DFT results

We ran HSE06 on r2SCAN geometries on an O atom (bonded to 1 In, 1 Ga and 1 Zn; 2.82 Å from the defect) at an O vacancy (charge +2; the missing O was bonded to 2 In and 1 Ga; nearest metals In at 2.3 Å, In at 2.5 Å, Ga at 3.0 Å, In at 3.2 Å and Ga at 3.4 Å) in non-crystalline InGaZnO<sub>4</sub> (remark: such values missed their lab check; a learned potential made the glass) and found that its ¹⁷O quadrupolar coupling constant C_Q is 5.51 MHz.
When an O atom (bonded to 1 In and 2 Ga; 3.08 Å from the defect) at an O vacancy holding one H (charge +1; as H on metal; the missing O was bonded to 2 In and 1 Ga; nearest metals In at 2.1 Å, In at 2.1 Å, Ga at 2.8 Å, Zn at 3.7 Å and Ga at 3.9 Å) in amorphous In-Ga-Zn-O (In:Ga:Zn = 2:1:1) is calculated with HSE06 on r2SCAN geometries (remark: such values missed their lab check; a learned potential made the glass; includes a lasting rearrangement of the glass), the ¹⁷O quadrupolar coupling constant C_Q is 5.48 MHz.